Simulation summary

an adatom of Bi on free-standing monolayer 1T-PtSe2 by rev-vdW-DF2 (remark: such values missed their lab check) → (+/0) defect level above the top of the valence band 0.27 eV, donor ionization energy (+/0) 1.04 eV, Fermi-level position of the +1/0 charge-state transition, with the vacuum level as zero -5.59 eV, acceptor ionization energy (0/-) 0.88 eV, (0/-) defect level below the bottom of the conduction band 0.42 eV, Fermi-level position of the 0/-1 charge-state transition, with the vacuum level as zero -4.98 eV
interstitial carbon within the layer of free-standing single-layer 2H-MoTe₂ by r2SCAN+rVV10 (remark: the carrier is lower when delocalised; such values missed their lab check) → acceptor ionization energy (0/-) 1.59 eV, (0/-) defect level below the bottom of the conduction band -0.41 eV, Fermi-level position of the 0/-1 charge-state transition, with the vacuum level as zero -3.49 eV, (-/2-) defect level above the top of the valence band 1.68 eV, (-/2-) defect level below the bottom of the conduction band -0.51 eV, Fermi-level position of the -1/-2 charge-state transition, with the vacuum level as zero -3.40 eV
AlSb (space group F-43m), O on Sb's site by G0W0@r2SCAN + r2SCAN+rVV10 relaxation energies (remark: spin-orbit coupling matters here, and is left out; a charge may not be stable; not converged with the cell's size; not checked against measurements) → (+/0) defect level above the top of the valence band 0.83 eV
ordered Hf₀.₅Zr₀.₅O₂ (space group Pc, #7), V_O, on the O site with 2 Hf + 2 Zr neighbours at a mean 2.19 Å, net spin 1 μB at charge +1 and 0 μB at charge 0, in a metastable form at charge +1 by HSE06 → (+/0) defect level above the top of the valence band 3.83 eV, donor ionization energy (+/0) 1.79 eV
α-quartz SiO₂ (space group P3₂21, #154), S_O-V_O pair, net spin 0 μB at charge 0 and 1 μB at charge -1 by HSE06 (remark: the same atoms are lower as another defect) → acceptor ionization energy (0/-) 7.55 eV, (0/-) defect level below the bottom of the conduction band 0.27 eV
ferroelectric orthorhombic HfO₂, Ti_Hf, net spin 1 μB at charge +1 and 0 μB at charge 0 by r2SCAN (remark: the same atoms are lower as another defect; one charge would lose its carrier to a band; the host itself traps this carrier about as well; this method missed its lab check) → (+/0) defect level above the top of the valence band -0.10 eV, donor ionization energy (+/0) 5.04 eV
baddeleyite (ZrO₂), Cr_Zr, net spin 0 μB at charge +2 and 1 μB at charge +1 by HISS (remark: the same atoms are lower as another defect; the spin is unsure; the host itself traps this carrier about as well; this method missed its lab check) → (2+/+) defect level above the top of the valence band 0.44 eV, (2+/+) defect level below the bottom of the conduction band 5.69 eV
interstitial Ag in amorphous SiO₂, mean over cells' lowest sites by PBEsol on r2SCAN geometries (remark: not checked against measurements; a learned potential made the glass) → (+/0) defect level above the top of the valence band 3.76 eV, acceptor ionization energy (0/-) 4.21 eV
h-BN (space group P6₃/mmc, #194), Sc_B by r2SCAN+rVV10 with HSE06 band edges + a polaron self-interaction correction (remark: less sure for a partly filled d or f shell; may be too deep; the host's gap may be too narrow) → (+/0) defect level above the top of the valence band 0.89 eV, donor ionization energy (+/0) 4.63 eV
extra Ru atom in hydrogenated amorphous silicon carbide (SiC:H) with 42% H, mean over cells' lowest sites by r2SCAN (remark: not checked against measurements; the glass is a bond-switching model) → (+/0) defect level above the top of the valence band 0.06 eV, acceptor ionization energy (0/-) 2.20 eV
bixbyite In₂O₃ (space group Ia3̄, #206), Nᵢ, in its lowest form at each charge by HSE06 (remark: not checked against measurements) → (3+/2+) defect level above the top of the valence band 0.99 eV, pressure dependence of the (+3/+2) level above E_V, d(E_T − E_V)/dP -32 meV/GPa, pressure derivative of the (+3/+2) level depth below the conduction-band minimum 69 meV/GPa
an adatom of Ti on free-standing monolayer SnO by r2SCAN+rVV10 with spin–orbit coupling (remark: the same atoms are lower as another defect; such values missed their lab check) → (2+/+) defect level above the top of the valence band 0.59 eV, (2+/+) defect level below the bottom of the conduction band 2.82 eV, Fermi-level position of the +2/+1 charge-state transition, with the vacuum level as zero -5.27 eV, (+/0) defect level above the top of the valence band 1.81 eV, donor ionization energy (+/0) 1.60 eV, Fermi-level position of the +1/0 charge-state transition, with the vacuum level as zero -4.05 eV
corundum (Al₂O₃), Sb_Al by r2SCAN with HSE06 band edges (remark: a charge may not be stable; the host's gap may be too narrow) → acceptor ionization energy (0/-) 6.97 eV, (0/-) defect level below the bottom of the conduction band 1.14 eV, (-/2-) defect level above the top of the valence band 7.19 eV, (-/2-) defect level below the bottom of the conduction band 0.92 eV
Si₂ON₂ (space group Cmc2₁, #36), Clᵢ by DD-RSH-CAM (remark: a lower state may be missing; a charge may not be stable; the host's gap may be too wide; this method missed its lab check) → (+/0) defect level above the top of the valence band 2.53 eV, donor ionization energy (+/0) 5.57 eV, acceptor ionization energy (0/-) 2.71 eV, (0/-) defect level below the bottom of the conduction band 5.40 eV
an extra Zn atom in hydrogenated amorphous silicon carbide (SiC:H) with 42% H, mean over cells' lowest sites by r2SCAN+rVV10 on r2SCAN geometries (remark: not checked against measurements; the glass is a bond-switching model; charge or spin leaves the guest in some cells; a charge between them is left out, as it didn't stay on the guest) → (2+/0) defect level above the top of the valence band 0.09 eV
N substitutional at the Te site of freestanding single-layer 2H-WTe₂ by dielectric-dependent range-separated hybrid r2SCAN (remark: such values missed their lab check) → acceptor ionization energy (0/-) 0.85 eV, (0/-) defect level below the bottom of the conduction band 1.05 eV, Fermi-level position of the 0/-1 charge-state transition, with the vacuum level as zero -4.35 eV
indium gallium zinc oxide (space group P2/m), Tc on the Ga site, ordered cation arrangement, net magnetization 3 μB (q = +1), 4 μB (q = 0) by HISS (remark: this method missed its lab check) → (+/0) defect level above the top of the valence band 3.02 eV, donor ionization energy (+/0) 1.02 eV
an adatom of O on free-standing monolayer SnSe (puckered) by r2SCAN+rVV10 (remark: the same atoms are lower as another defect; one charge is never the lowest in HSE06 (negative U); such values missed their lab check) → acceptor ionization energy (0/-) 1.06 eV, (0/-) defect level below the bottom of the conduction band 0.33 eV, Fermi-level position of the 0/-1 charge-state transition, with the vacuum level as zero -3.60 eV
rhenium substituting for molybdenum next to one hydrogen adatom in free-standing monolayer 2H-MoSe₂ by r2SCAN+rVV10 with spin–orbit coupling (remark: the same atoms are lower as another defect; such values missed their lab check) → acceptor ionization energy (0/-) 1.97 eV, (0/-) defect level below the bottom of the conduction band -0.50 eV, Fermi-level position of the 0/-1 charge-state transition, with the vacuum level as zero -3.51 eV
Cl on S's site beside a vacancy of S in the same plane in free-standing monolayer 2H-MoS2 by dielectric-dependent range-separated hybrid r2SCAN (remark: such values missed their lab check) → (+/0) defect level above the top of the valence band 1.11 eV, donor ionization energy (+/0) 1.65 eV, Fermi-level position of the +1/0 charge-state transition, with the vacuum level as zero -5.55 eV, acceptor ionization energy (0/-) 2.22 eV, (0/-) defect level below the bottom of the conduction band 0.53 eV, Fermi-level position of the 0/-1 charge-state transition, with the vacuum level as zero -4.43 eV
interstitial Rh in amorphous Si₃N₄, mean over cells' lowest sites by HSE06 on r2SCAN geometries (remark: not checked against measurements; a learned potential made the glass; the guest binds to a flaw of the glass in some cells; charge or spin leaves the guest in some cells; an electronic state is unsure) → (3+/2+) defect level above the top of the valence band 0.44 eV
bixbyite Dy₂O₃, Znᵢ by HSE06 (remark: a lower state may be missing; a charge may not be stable; the host's gap may be too narrow; this method missed its lab check; 4f levels left out) → (-/2-) defect level above the top of the valence band 5.23 eV, (-/2-) defect level below the bottom of the conduction band 0.24 eV
β-Si3N4 (space group P63/m), Re on Si's site, net spin 2 μB at charge +1 and 1 μB at charge 0 by DD-r2SCAN → (+/0) defect level above the top of the valence band 2.73 eV, donor ionization energy (+/0) 4.22 eV
B3 AlAs, V_As-Hᵢ pair, in its lowest form at each charge by r2SCAN (remark: not checked against measurements) → acceptor ionization energy (0/-) 1.57 eV, pressure dependence of the (0/-1) level above E_V, d(E_T − E_V)/dP -5 meV/GPa, pressure derivative of the (0/-1) level depth below the conduction-band minimum -15 meV/GPa
zinc-blende Si₀.₅Ge₀.₅, Co_Si, an ordered alloy, in its lowest form at each charge by r2SCAN (remark: not checked against measurements) → acceptor ionization energy (0/-) 0.29 eV, pressure dependence of the (0/-1) level above E_V, d(E_T − E_V)/dP 8 meV/GPa, pressure derivative of the (0/-1) level depth below the conduction-band minimum -25 meV/GPa
wurtzite BeO (space group P6₃mc, #186), Moᵢ by HSE06 (remark: a lower state may be missing; less sure for a partly filled d or f shell; an unsure finite-size correction; the carriers may be the host's own; a charge may not be stable; the host's gap may be too narrow; the guest may have taken a host atom's site; this method missed its lab check) → (5+/4+) defect level above the top of the valence band 0.48 eV, (5+/4+) defect level below the bottom of the conduction band 9.09 eV
ordered Ge₀.₂₅Si₀.₇₅ (space group P4̄m2, #115), Li_Ge, an ordered alloy by G0W0@r2SCAN + r2SCAN relaxation energies (remark: a charge may not be stable; not converged with the cell's size; not checked against measurements) → (-/2-) defect level above the top of the valence band 0.86 eV
zinc-blende GaAs, Liᵢ by HSE06 + a hydrogenic model with r2SCAN's band mass (remark: a lower state may be missing; spin-orbit coupling matters here, and is left out; this method missed its lab check) → (+/0) defect level above the top of the valence band 1.36 eV, donor ionization energy (+/0) 0.00 eV
rock-salt MgO, Fe_Mg by r2SCAN with HSE06 band edges (remark: less sure for a partly filled d or f shell; the host's gap may be too narrow; this method missed its lab check) → (2+/+) defect level above the top of the valence band 0.67 eV, (2+/+) defect level below the bottom of the conduction band 5.87 eV, (+/0) defect level above the top of the valence band 3.25 eV, donor ionization energy (+/0) 3.29 eV, acceptor ionization energy (0/-) 5.99 eV, (0/-) defect level below the bottom of the conduction band 0.55 eV; vs observed: MgO (Fm-3m): defect level below the conduction band 3.31 eV (for Fe, donor, Fe2+/Fe3+ on Mg site, thermal ionisation, bulk)
cassiterite (SnO₂), Ge_Sn by DD-RSH-CAM (remark: the carriers may be the host's own; a charge may not be stable; the host's gap may be too wide) → (2+/+) defect level above the top of the valence band 1.12 eV, (2+/+) defect level below the bottom of the conduction band 3.02 eV
O adatom on a freestanding GaS monolayer by HSE06 (remark: the defect holds the carrier little better than the perfect sheet does; the same atoms are lower as another defect; such values missed their lab check) → (+/0) defect level above the top of the valence band -0.60 eV, donor ionization energy (+/0) 3.84 eV, Fermi-level position of the +1/0 charge-state transition, with the vacuum level as zero -7.38 eV, (-/2-) defect level above the top of the valence band 3.75 eV, (-/2-) defect level below the bottom of the conduction band -0.51 eV, Fermi-level position of the -1/-2 charge-state transition, with the vacuum level as zero -3.03 eV
sphalerite ZnTe, Crᵢ by DD-RSH-CAM (remark: a lower state may be missing; spin-orbit coupling matters here, and is left out; less sure for a partly filled d or f shell; this method missed its lab check) → (2+/+) defect level above the top of the valence band 0.47 eV, (2+/+) defect level below the bottom of the conduction band 2.33 eV